Simulation summary

Formula  Space group  Method  Effective magnetic moment of the free f ion at 300 K [μB]
cubic Sm3Ru4Ge13  Pm-3n  the free ion's multiplets  1.6
DyAlO3 perovskite  -  the free ion's multiplets  10.6